Simulation summary

[ωB97X-D3(BJ)] gaseous Si(allyl)H3, name: (allyl)silane: Si partial atomic charge (Hirshfeld) = 0.31 e, stockholder (Hirshfeld) charge of the coordinated allyl = -0.09 e, Hirshfeld atomic charge of each terminal H bound to the Si centre = -0.07 e
[ωB97X-D3(BJ)] gaseous SiF3(NH2)⁻, doublet, anion of: aminotrifluorosilane (remark: the ion is at best metastable): Si partial atomic charge (Hirshfeld) = 0.15 e, least positive Hirshfeld charge at a single F center = -0.32 e, maximum Hirshfeld atomic charge q_max(F) = -0.28 e, net charge on the amido ligand from Hirshfeld population analysis = -0.23 e, Hirshfeld spin population on the Si atom = 0.71, lowest Hirshfeld spin population on a single F atom = 0.03